When Sb on P's site in zinc-blende InP in F-43m (neutral, 1e20 defects/cm³) is calculated with HSE06 (partly with r²SCAN force constants) + T-matrix and Boltzmann transport (remark: the same calculation in r2SCAN missed its lab check), the mean phonon-defect scattering rate at 0.5 THz (mass perturbation only) is 0.030 ns⁻¹, the mean phonon-defect scattering rate at 1 THz (mass perturbation only) is 0.73 ns⁻¹, the mean phonon-defect scattering rate at 1.5 THz (mass perturbation only) is 10 ns⁻¹, the mean phonon-defect scattering rate at 2 THz (mass perturbation only) is 20 ns⁻¹ and the mean phonon-defect scattering rate at 3 THz (mass perturbation only) is 7.8 ns⁻¹.
We ran rev-vdW-DF2 on the reaction CH2NH2* → CH2NH* + H* on Cu(111) (remark: not checked against measurements) and found that its surface reaction energy ΔE, each adsorbate in its own cell is 0.11 eV.
We ran r²SCAN+rVV10 on the band of the antisymmetric deformation of GeH3 bonded to Si (2 modes per cell) at the reacting site before the step GeH3* → GeH* + H2(g) (at two bonded surface atoms (Si-GeH3 and Si-H)) on otherwise hydrogen-covered silicon (110) face (computational cell 1.3 nm² in area) and found that its harmonic frequency ω of the band's lowest-frequency mode is 876 1/cm and its harmonic frequency ω of the band's highest-frequency mode is 883 1/cm.
When the Tc + Pb system (two neutral atoms in free space) (head-on approach along the lowest potential curve found, at the stated c.m. energy) is calculated with scalar-relativistic MP2 (remark: not checked against measurements), the internuclear separation at closest approach for E = 300 eV is 0.996 Å, the internuclear separation at closest approach for E = 1000 eV is 0.748 Å and the internuclear separation at closest approach for E = 3000 eV is 0.548 Å.
When gaseous Al(nPr)Cl⁺ (singlet, cation of: chloro(propyl)aluminium) is calculated with ωB97X-D3(BJ), the Hirshfeld charge of the aluminum atom is 0.77 e, the Hirshfeld charge on the propyl ligand is 0.30 e and the Hirshfeld charge of the chlorine atom is -0.07 e.
We ran r2SCAN on an O atom (bonded to 1 In and 3 Zn; 3.79 Å from the defect) at interstitial H (charge -1; as H on metal; nearest metals Ga at 1.5 Å, Ga at 2.3 Å, Zn at 2.5 Å, Zn at 3.0 Å and Ga at 3.1 Å) in In-Ga-Zn oxide (amorphous, 1:1:4 metal atomic ratio) (remark: such values missed their lab check; a learned potential made the glass; usually not the lowest form at this charge) and found that its ¹⁷O quadrupolar coupling constant C_Q is 1.76 MHz and its η_Q is 0.58.
When the reaction C4H9* + H2 → C4H10 + H* at a full inhibitor layer of butanethiol (bound by BuSH → C4H9* + S* + ½ H2; 2.7 per nm²) on bare W(110) (1.48 nm² cell, gas at 10 Pa) is calculated with transition-state theory on optB88-vdW//r²SCAN+rVV10 (remark: r2SCAN+rVV10 missed its lab check on layers' densities and losses; a higher saddle may lie on the way), the Arrhenius activation energy of the surface reaction starting from the adsorbed state at 250 °C is 0.17 eV, the log10 of the rate constant from the adsorbed state in s⁻¹ at 250 °C is 8.5, the log10 of the rate constant of the reverse reaction in s⁻¹ at 250 °C is 2.6 and the log10 of the reactive uptake coefficient at 250 °C is -3.5.
We ran rev-vdW-DF2 on SiH₂CH₃/NiSi(111) with mixed Ni/Si termination (remark: this method missed its lab check) and found that its formation energy referenced to gas-phase CH₄, SiH₄ and H₂ is -0.72 eV.
When Ga_{Hf} in monoclinic Hf1 O4 Zr1 in Pc, No. 7 (polar orthorhombic phase, Hf and Zr in alternate (001) planes, charge 0, spin 1/2, about C1 symmetry, nucleus: Hf with 7 O at 2.03 to 2.28 Å, 3.77 Å from the atom with the most spin) is calculated with HSE06 (remark: a lower, rearranged state exists), the net unpaired spin inside the atomic Voronoi polyhedron is -0.001 electrons and the N_d↑ − N_d↓ in the atom's PAW sphere is -0.001 electrons.
We ran PBEsol + Landauer transport on fluorite CoSi₂ Σ11 (113)[11̄0] STGB containing P substituted for Co (1.07 solutes per nm² of boundary) (remark: the same calculation in r2SCAN missed its lab check on pure metals' clean boundaries; may not be converged) and found that its Δγ_GB (specific resistance change from the clean GB) is -0.010 fΩ m², its RA product is 1.86 fΩ m², its mean electron reflectance is 60.2 % and its G/A (Landauer) is 0.3230 ×10¹⁵ S/m².
We ran PBEsol on HSE06 geometries on a nearest-neighbor Hᵢ–Oᵢ pair in 4H-SiC (4H polytype, charge 0, spin 1/2, about C1 symmetry, nucleus: Si with 3 C at 1.83 to 1.89 Å and 1 O at 1.87 Å, with the most spin) (remark: this charge is never the stable one; the isotropic part lacks core polarization) and found that its ²⁹Si Fermi contact term is -30.6 MHz and its silicon-29 dipolar hyperfine coupling constant (A∥ − A_iso)/2 is -20.4 MHz.
When the reaction O-H* + RuCpEt(CO)2 → O-RuEt(CO)2* + CpH (RuCpEt(CO)2 = dicarbonyl(cyclopentadienyl)(ethyl)ruthenium) on amorphous Al2O3 with 7.2 OH per nm² (1.11 nm² cell) is calculated with HSE06-D3(BJ)//r²SCAN+rVV10 (remark: r2SCAN+rVV10 missed its lab check on barriers; a higher saddle may lie on the way; includes a surface proton's move; one patch of a glass that a learned potential made; the slab has a lower form), the activation energy from the adsorbed state is 1.42 eV.
We ran r²SCAN-D4/SMD//B3LYP-D4 on Si–O scission in SiO₂ by F⁻(aq) with NH₄⁺(aq) (cluster model: Si(OH)₃-OSi(OH)₃) (associative route in 1 M pre-associated etchant with 3 extra explicit solvent waters) (remark: this method missed its lab check) and found that its ΔG‡ at 25 °C (maximum rise in G from the reactants or any prior minimum) is 53.1 kJ mol⁻¹ and its common logarithm of the transition-state theory (TST) rate per bond per second with 1 molar pre-associated etchant at 25 °C is 3.5.
When the ledge along [001] on the (110)-oriented surface of Mo1 Si2 (C11b structure, unreconstructed, one layer high, from the vicinal (210) surface with terraces 6.8 Å wide) is calculated with RPBE on rescaled PBEsol geometries (remark: the same calculation in r2SCAN+rVV10 missed its lab check), the energy to form one repeat length of step edge is 1081 meV and the step energy per unit length is 136.9 meV/Å.
We ran DD-RSH-CAM on Na_{Mo} in 2H-MoSe₂ and found that its shortest Na–Se bond length, q = 0 is 2.67 Å, its displacement of Na from the lattice site in charge state 0 is 0.05 Å, its shortest Na–Se bond length, q = -1 is 2.67 Å, its displacement of Na from the lattice site in charge state -1 is 0.01 Å, its shortest Na–Se bond length, q = -2 is 2.66 Å and its displacement of Na from the lattice site in charge state -2 is 0.02 Å.
We ran r²SCAN+rVV10 on the (101) face of low cristobalite (SiO₂), starting from 4.9 F nm⁻², following replacement of 0.6 O nm⁻² at a ratio of 2 F per O (periodic surface cell, 1.63 nm² in area) and found that its E_vac(modified) − E_vac(unmodified), each relative to the potential deep in the slab is 0.04 eV.
We ran ωB97X-D3(BJ) on gaseous Ir(SiH3)(CO)2 (name: dicarbonyl(silyl)iridium) and found that its zero-point energy E_ZP is 1.152 eV.
When atomic N adsorbed on Rh(111) precovered with 7.0 Cl per nm² (1.01 nm² cell) is calculated with r²SCAN+rVV10//rev-vdW-DF2 (remark: the same calculation in rev-vdW-DF2 missed its lab check on clean surfaces; the slab's lower magnetic state isn't used), the formation energy relative to NH₃(g) and H₂(g) is 1.43 eV and the adsorption energy penalty vs. the clean surface (positive = weaker binding) is 1.09 eV.
When the reaction Ir(C2H4)2Cp(g) → Ir(s) + 23/4 C(s) + 13/4 CH4(g) is calculated with RPBE//rev-vdW-DF2 (remark: this method missed its lab check, putting depositions too far uphill), the ZPE-uncorrected reaction energy (electronic energies only) is -4.32 eV, the reaction Gibbs energy at 200 °C with all gaseous species at partial pressures of 1 bar is -5.63 eV, the reaction Gibbs energy at 300 °C with all gaseous species at partial pressures of 1 bar is -5.88 eV and the reaction Gibbs energy at 400 °C with all gaseous species at partial pressures of 1 bar is -6.11 eV.
When the recoil ejection of S from the surface of 1L-WS₂ (1.39 nm² slab at 0 K, outermost S launched along the outward normal, 3 bonds to substrate W) is calculated with r²SCAN+rVV10 on r²SCAN geometries (remark: not checked against measurements), the E_removal (neutral S to infinite separation, unrelaxed) is 6.49 eV.
When the coherent twin interface on the (111) plane in cubic Ga1 P1 in F4̄3m, No. 216 (rotation twin, 2% biaxial tensile strain in the plane) is calculated with HSE06 on r²SCAN geometries, the −eΔφ across the fault, going toward the cation face (φ = electrostatic potential) is 0.006 eV.
We ran r²SCAN+rVV10 on GaN (wurtzite), Mg content 8.33% and Hf content 8.33% of cation sites ((0001)-oriented film at -2% biaxial strain, single Ga₄₀Mg₄Hf₄N₄₈ special quasirandom structure) and found that its average Born effective charge of Ga perpendicular to the c axis is 2.63 e, its average Born effective charge of Ga along the c axis is 2.78 e, its average Born effective charge of Mg perpendicular to the c axis is 1.86 e, its average Born effective charge of Mg along the c axis is 2.05 e, its average Born effective charge of Hf perpendicular to the c axis is 3.55 e and its average Born effective charge of Hf along the c axis is 3.87 e.
When a nearest-neighbor Sn_{Zn}–v_{Zn} pair in zincite (ZnO) (charge +1, spin 1/2, about C1 symmetry, nucleus: Zn with 4 O at 1.93 to 2.00 Å, 2.0 Å from the atom with the most spin) is calculated with DD-PBE0 on HSE06 geometries (remark: the isotropic part lacks core polarization), the ⁶⁷Zn isotropic hyperfine interaction A_iso is -19.1 MHz and the ⁶⁷Zn anisotropic hyperfine constant b (A∥ = a + 2b) is -1.84 MHz.
We ran PBE0-D3(BJ)//ωB97X-D3(BJ) on the gas-phase electron-impact dissociative ionization LaBr₂ + e⁻ → Br⁺ + LaBr + 2e⁻ (remark: not checked against measurements; a ground state's spin is unsure) and found that its thermodynamic threshold (T = 0 K) is 16.32 eV.